{"compound": "monoclinic Cd2HgS2Te", "space_group": "Cm", "method": "r2SCAN", "direction-averaged hole mass mh (harmonic mean) [m_0]": 0.169}
{"compound": "Mn4Si7", "space_group": "P-4c2", "method": "TM", "remark": "doubtful: the cell isn't fully relaxed", "direction-averaged hole mass mh (harmonic mean) [m_0]": 1.963}